Calculated properties

## gamma-Ge$_{3}$N$_{4}$
PBEsol results
atomic volume: 10.0 Å³/atom

## Ga$_{5}$AlN$_{6}$ (Cm)
PBEsol results
atomic volume: 11.2 Å³/atom